Computed values

Compound	Space group	Method	Volume [Å³ per atom]
Nb3W5	#166	r2SCAN	16.5
MoHg8As7P8	P1	r²SCAN+rVV10	24.1
MnIr2	#63	r2SCAN	13.8
Sc4CoNi2	#166	r2SCAN	17.4
Rh3Pb7	Im-3m	r2SCAN	23.8
pyrochlore Y2Hf2O7	-	HSE06	13.0
Lu8PdGe3O20	P1	r2SCAN	13.1
InSn2Ge4Te8	#2	r²SCAN+rVV10	31.5